Calculated properties

PBEsol predicts that AgMgSbO4 [I-4] has a bulk modulus B of 53 GPa.
MACE-MPA-0 (machine-learned potential) gives Hf2V2N3 [I4/mmm] a bulk modulus B of 207 GPa.
PBEsol gives YMg3Pt4Sb4 [P-43m] a bulk modulus B of 104 GPa.
BEEF-vdW predicts that MgHg2ZnTe2S2 [Fmm2] has a bulk modulus B of 40 GPa.
PBEsol predicts that GdCo2IrPt2 [Imma] has a bulk modulus B of 185 GPa.
PBEsol predicts that Zr2TiAg3Zn3In3 [Cmm2] has a bulk modulus B of 106 GPa.
PBEsol gives Ca2OBrI [C2/m] a bulk modulus B of 25 GPa.
HSE06 gives YV2Sn2 [I4/mmm] (remark: doubtful: the cell is unstable against strain in DFT) a bulk modulus B of 108 GPa.
GFN1-xTB (tight binding) predicts that Ga5BP6 [Pmm2] has a bulk modulus B of 77 GPa.
PET-MAD-S 1.6 (machine-learned potential) predicts that In4GaAs5 [I-4] has a bulk modulus B of 56 GPa.
HSE06 predicts that Ti6IrSb [Pm-3] has a bulk modulus B of 156 GPa.
PBEsol predicts that HfNiCuIn [F-43m] has a bulk modulus B of 152 GPa.
PBEsol gives gamma′-TiNi3 a bulk modulus B of 216 GPa.
PBEsol predicts that Sr2STe [R-3m] has a bulk modulus B of 43 GPa.
PET-OMat-S (machine-learned potential) predicts that ZrWFe2 [P4/mmm] has a bulk modulus B of 191 GPa.
PBEsol predicts that BaSrMgMoO6 [F-43m] has a bulk modulus B of 137 GPa.